DFT results

tin(II) sulfide [P2$_{1}$2$_{1}$2$_{1}$, #19], (0 1 0) surface, 8.9-Å-thick slab by HSE06 => surface energy 0.23 J/m²
ScPt$_{2}$Zn$_{2}$Ga$_{2}$ [R$\bar{3}$m, #166], (0001) surface, 20.7-Å-thick slab by HSE06 (remark: doubtful: it includes the strain energy of another functional's geometry) => surface energy 1.29 J/m²
Y$_{2}$RhSi$_{3}$ [P6$_{3}$/mmc, #194] by vdW-DF3-opt2 => density of states within about 0.4 eV of the Fermi level 0.326 states/eV per atom
Ni$_{3}$In$_{7}$ [Im$\bar{3}$m, #229], neutral In vacancy (7-fold site), supercell of 40 atoms, under nickel-rich conditions by PBEsol => defect formation energy 0.99 eV
BeZn2Se2Te [P3m1], neutral Zn vacancy (next to 4 Se), 24-atom cell, from the pure elements by HSE06 (remark: doubtful: it includes the strain energy of another functional's geometry) => defect formation energy 3.97 eV
Ba$_{2}$TlPCl$_{2}$ [P$\bar{6}$m2, #187], neutral Tl-on-Ba antisite, supercell of 24 atoms by AM05 => net spin moment of the cell 0.997 μB, largest spin moment on one atom 0.234 μB
Ga2AlAsSe3 [Cm], (010) surface, 5.8 Å film by HSE06 (remark: doubtful: the cell's symmetry or starting geometry may have kept it from a lower structure) => calculated smallest direct gap 1.345 eV
NaIBr3 [P-1], (100) surface, 11.1 Å film by N12-SX => electron affinity 4.47 eV
Mg$_{2}$RuGa$_{3}$ [R$\bar{3}$m, #166] by HSE06 => density of states within about 0.4 eV of the Fermi level 0.321 states/eV per atom
AuAg$_{7}$ [Fm$\bar{3}$m, #225], Mg-on-Ag substitution (next to 12 Ag), substitution level 1/28 by PBEsol => density of states within about 0.4 eV of the Fermi level 0.275 states/eV per atom
Na$_{2}$CdSiSe$_{4}$ [I$\bar{4}$, #82] by PET-MAD-S 1.6 (machine-learned potential) => energy of formation -0.93 eV per atom
Li$_{7}$TaO$_{6}$ [R3, #146], Pt-on-Li substitution (site 1 of 3), substitution level 1/28 by r2SCAN => lattice constant a 5.551 Å, lattice constant c 14.54 Å, mean distance from the doped site to its 3 nearest neighbours 2.161 Å, change in volume per atom 2.673 %
keatite (silicon dioxide) by PBEsol => energy of formation -2.85 eV per atom [experimental value: SiO2 (alpha, P3121): formation enthalpy -910.94 kJ/mol (298 K)]
CaAg2Sn [Pmmn], (100) surface, 12.2 Å film by r2SCAN => calculated band gap 0.00 eV
Au$_{2}$GaTe$_{3}$ [Cc, #9] by WC => density of states within about 0.4 eV of the Fermi level 0.394 states/eV per atom
MgLa$_{2}$CoC [P4/mmm, #123], Fe-on-Co substitution, substitution level 1/6 by r2SCAN+rVV10 => substitution energy 0.43 eV
Sc$_{2}$PdZn$_{6}$ [C2/m, #12], (1 1 0) surface, 9.5-Å-thick slab by HSE06 (remark: doubtful: it includes the strain energy of another functional's geometry) => surface energy 1.19 J/m²
Ba$_{3}$MgY$_{3}$Se$_{8}$ [R$\bar{3}$m, #166], Br-on-Se substitution (6-fold site), substitution level 1/16 by PBEsol (remark: doubtful) => substitution energy 0.92 eV
Ru$_{4}$Pd$_{4}$Sb$_{3}$As [P$\bar{4}$3m, #215] by PET-OMAD-S (machine-learned potential) => bulk modulus 166 GPa
IrCo$_{2}$Pt [P4/nmm, #129] by MACE-MPA-0 (machine-learned potential) => bulk modulus 257 GPa
Cu$_{6}$Zn$_{3}$Sn$_{3}$S$_{8}$Se$_{4}$ [Cm, #8], Cd-on-Zn substitution (site 1 of 3), substitution level 1/6 by BEEF-vdW (remark: doubtful: it includes the strain energy of another functional's geometry) => substitution energy 0.36 eV
W11Mo5 [Pm], neutral Mo vacancy (site 3 of 4), 32-atom cell, W-rich by r2SCAN => defect formation energy 3.59 eV
cesium tetrabromogallate [Pnma, #62], (0 0 1) surface, 10.0-Å-thick slab by PBEsol => ionization potential 7.01 eV
BiSbSeTe$_{2}$ [Cm, #8], 2D sheet, number of layers: 1 by r2SCAN+D3(BJ) => energy of formation -0.21 eV per atom